{"formula": "an As dangling bond (backed by one Al, one Ga and one In) with Se in place of the As near the interface of Al2O3 on As-terminated In0.5Ga0.5As(001)", "case": "1.1 Å into the In0.5Ga0.5As from interface 1, the upper As-terminated (001) face of In0.5Ga0.5As against Al2O3", "xc": "HSE06", "remark": "one site in one model; not checked against measurements", "passivation reaction energy (negative if exothermic) exchanging atoms with trigonal Se and grey As (Fermi level at mid-gap of In0.5Ga0.5As) [eV]": -1.00}